F at the Σ9 (114)[1-10] symmetric tilt grain boundary in bcc W, one solute atom per 0.85 nm² by DFT-r2SCAN (remark: this method missed its lab check) → impurity segregation energy from substitutional solution in bulk tungsten, energetically most favourable site (negative if bound) -3.48 eV